First-principles data

Crystal & Space group & Case & Functional & Remark & Result \\
\hline
amorphous In2O3 & - & O atom (bonded to 4 In; 3.61 Å from the defect) at interstitial H (charge +1; as a hydroxyl; nearest metals In at 2.4 Å, In at 2.7 Å, In at 2.8 Å, In at 2.9 Å and In at 3.7 Å) & r²SCAN & such values missed their lab check; a learned potential made the glass; the sign means little, as η is near 1 & ¹⁷O NMR quadrupolar coupling parameter C_Q 1.57 MHz; quadrupolar asymmetry 0.91 \\
amorphous In-Ga-Zn oxide (In:Ga:Zn = 1:3:6) & - & O atom (bonded to 1 Ga and 2 Zn; 3.65 Å from the defect) at an O vacancy holding one H (charge -1; as H on metal; the missing O was bonded to 1 Ga and 3 Zn; nearest metals Zn at 1.5 Å, Ga at 1.7 Å, Zn at 2.0 Å, Zn at 2.3 Å and Ga at 3.5 Å) & LAK on r²SCAN geometries & such values missed their lab check; a learned potential made the glass; metals trap two of the electrons, and in HSE06 such forms are almost never as stable as charge +1 & ¹⁷O NMR quadrupolar coupling parameter C_Q 4.01 MHz \\
clean α-Al2O3(0001) & - & surface Al atom (bonded to 3 O, and to Cl of the adsorbate; 0.5 Å above the adsorbate-free surface's top heavy atom) beside reacted WOCl4 (split into Cl2OW (on Al and O) and 2 × Cl (on Al)), coverage 0.73 per nm² & HSE06 ΔSCF on r²SCAN+rVV10 geometries & its lab check passed, but had no case like this; its calibration, in a metal, may not carry over; other products may be lower & Al 2p3/2 core ionization energy (relative to the vacuum level of the surface with no adsorbate, calibrated using one experimental peak) 77.96 eV \\
a single Au adatom at an A step (with a square microfacet) of Re(0001) & - & - & transition-state theory on RPBE with r²SCAN+rVV10's prefactor & the same calculation in r2SCAN+rVV10 missed its lab check on barriers; only a scale, as the barrier is under 3 kT & hopping rate per path for step descent at 100 °C 7.7e+10 s⁻¹; hopping rate per path for step descent at 250 °C 1.7e+11 s⁻¹; hopping rate per path for step descent at 400 °C 2.6e+11 s⁻¹ \\
α-cristobalite SiO2(101) with 4.9 single silanols per nm² & - & loss peak (mostly the O-H stretch of hydrogen-bonded OH bonded to Si) in the infrared difference spectrum (after less before, reacting groups only, field normal to the surface, 20 cm-1 line width) of the step Zn-O-H* + Hf(NMe2)4 → Zn-O-Hf(NMe2)3* + HNMe2 (earlier: ZnMe2 binds at O-H and loses Me as CH4, then H2O replaces the grafted group's Me with OH, releasing CH4), 1.6 nm² cell & r²SCAN+rVV10 & such values missed their lab check in r2SCAN+rVV10; the product may have lower forms & ν̃_harm 2988 cm⁻¹ \\
N-decorated O vacancy near the interface of amorphous Al2O3 on amorphous InGa3Zn2O8 & - & 5.2 Å into the amorphous Al2O3 from interface 1 & HSE & one site in one model; a metastable level; the defect moves or rebonds away from this site; includes a wider rearrangement of the stack; this method missed its lab check & trap energy ET − EV for the +5/+4 transition, with respect to the a-InGa3Zn2O8 valence band 2.14 eV \\
H-capped Si(110) (one H per top Si) after extra H uptake of 6.4 per nm² & - & recoil ejection of SiH3 from the surface, kick along the outward normal to the group SiH3 as a whole, which has 1 Si-Si bond to the surface and whose Si lies 1.36 Å below the highest atom, 1.25 nm² cell at 0 K & r²SCAN & Bader's method divides the host's own bonds unreliably & Bader effective charge of the struck silicon atom before momentum transfer 1.92 e; mean Bader charge ⟨q_Si⟩ of its bonding partners before the recoil 1.21 e \\
monoclinic HfO2 & P21/c & Nb on Hf's site next to a vacancy of O, charge 0, spin 1/2, on the O site with 4 Hf at a mean 2.20 Å, about C1 symmetry, nucleus: Nb with 6 O at 2.04 to 2.24 Å, part of the defect and with the most spin & HSE & - & local spin population from Voronoi analysis 0.806 electrons; spin-up minus spin-down s occupation in the atom's PAW sphere 0.007 electrons; p-orbital spin population in the atom's PAW sphere 0.008 electrons; d contribution to the site's PAW-sphere spin magnetisation 0.738 electrons \\
GaN(0001) with its top Ga layer fully capped by OH and H2O in a 3:1 ratio & - & surface Ga atom (bonded to 3 N, and to 2 F of the adsorbate; 1.8 Å below the adsorbate-free surface's top heavy atom) beside reacted MoF6 (turned into F6MoO (with O from the slab, on Ga)), coverage 0.95 per nm² & r²SCAN ΔSCF on r²SCAN+rVV10 geometries & its lab check passed, but had no case like this; the slab has an unscreened polarization field; the surface is metastable, as it has a lower form; other products may be lower & Ga 2p3/2 final-state shift vs. the substrate line 0.43 eV \\
hydroxylated wurtzite ZnO(0001), with 5.6 bridging OH per nm² & - & O atom (in C5H13InNO; bonded to H and In, and to Zn of the surface; accepting an H bond from O) of the adsorbed product of the step O-InMe(dmp)* + H2O → O-In(OH)(dmp)* + CH4 (earlier: InMe2(dmp) binds at O-H and loses Me as CH4; dmp = 3-dimethylaminopropyl), coverage 0.92 per nm² & r²SCAN on r²SCAN+rVV10 geometries & the slab has an unscreened polarization field; the product may have lower forms & initial-state Bader charge of O (no core hole) -1.29 e; Bader charge on O in the core-hole state, including the charge of the hole -0.81 e; adsorbate's uptake of Bader electrons in response to core ionisation (overstates the charge transfer) 0.25 \\
amorphous ternary oxide containing indium and zinc in a mole ratio of 5 to 1 & - & O atom (bonded to 4 In; 3.37 Å from the defect) at an O vacancy with one H 2.8 Å away (charge -1; as H on metal; the missing O was bonded to 3 In; the metals nearest to the vacant site are In at 1.5 Å, In at 1.9 Å, In at 2.3 Å, In at 2.8 Å and In at 3.4 Å) & r²SCAN & such values missed their lab check; a learned potential made the glass; metals trap two of the electrons, and in HSE06 such forms are almost never as stable as charge +1 & ¹⁷O NMR quadrupolar coupling parameter C_Q 0.95 MHz; quadrupolar asymmetry 0.88 \\
W/Al(111) (single adatom, 3% biaxial compression) & - & - & GGA-PBEsol & not checked against measurements; the adatom is metastable, as it's lower once it enters or rearranges the surface & lowest-barrier direction's hop activation energy 0.615 eV \\
amorphous ternary oxide containing indium and zinc in a mole ratio of 1 to 1 & - & In atom (neighbours O at 2.09, 2.09, 2.11, 2.20 and 2.26 Å; nearest metal Zn at 3.21 Å; 4.7 Å from the defect) at an O vacancy holding one H (charge 0; as H on metal; the missing O was bonded to 3 In; nearest metals In at 2.0 Å, In at 2.3 Å, Zn at 2.8 Å, In at 2.8 Å and Zn at 3.2 Å) & HSE06 on r²SCAN geometries & a learned potential made the glass; it may ionize in a larger cell; this form is never the stable one in HSE06 & s-like net spin within the atom's PAW radius 0.003 electrons; p-orbital spin population in the atom's PAW sphere 0.001 electrons; net spin of d character in the atom's projector augmented-wave sphere 0.001 electrons \\
trigonal Ni2Al3 & P-3m1, #164 & B_i migration, at rest B takes a site of Ni and pushes that atom out, in the fastest direction, within the (001) plane, under 1 bar each of B2H6 and H2, as if the solution stayed dilute and no compound formed & r²SCAN + harmonic transition-state theory & not checked against measurements; the lowest interstitial has a host atom off its site, which may take a high barrier to reach; in the undisturbed crystal it would dissolve less, bind to vacancies more strongly and perhaps move faster; reaching this path from the most stable site may cost more & log10 P (permeability in atoms/m/s, T = 100 °C) -5.8; log10 P (permeability in atoms/m/s, T = 400 °C) 9.3 \\
gas-phase reaction TaCl5(NH3) → TaCl5 + NH3 & - & - & a collision-limit estimate on r²SCAN-D4//PBE0-D3(BJ) & not checked against measurements & log10 of an upper bound on the high-pressure rate constant in s⁻¹ at 200 °C 5.1; log10 of an upper bound on the high-pressure rate constant in s⁻¹ at 300 °C 7.2; log10 of an upper bound on the high-pressure rate constant in s⁻¹ at 400 °C 8.6 \\
Al(C2H5)2F* → Al(C2H5)F* + C2H5* on Al-terminated NiAl(100) & - & - & r²SCAN+rVV10//rev-vdW-DF2 & this method puts whole depositions too far uphill & ΔE of reaction with adsorbates at infinite separation -0.48 eV \\